BiReO5 in P-1
functional: HSE06 hybrid DFT
theoretical band gap: 3.28 eV

calcium nitride in C2/m
functional: HSE06 hybrid DFT
theoretical band gap: 1.22 eV
expt.: Ca3N2 (α, anti-bixbyite, Ia-3): band gap 1.55 eV

Th2O2TeS in P4/nmm
functional: HSE06 hybrid DFT
theoretical band gap: 0.91 eV

Y4MgW2O12 in C2/m
functional: r2SCAN meta-GGA
theoretical band gap: 1.84 eV

LiAsTeO6 in P42nm
functional: HSE06 hybrid DFT
theoretical band gap: 2.74 eV

Li2CaO2 in P-3m1
functional: PBE0
theoretical band gap: 7.14 eV

K7Li5Ba5Zn6GeF36 in Cm
functional: HSE06 hybrid DFT
theoretical band gap: 5.41 eV

NaYZn2S4 in P-3m1
functional: r²SCAN+rVV10
theoretical band gap: 2.36 eV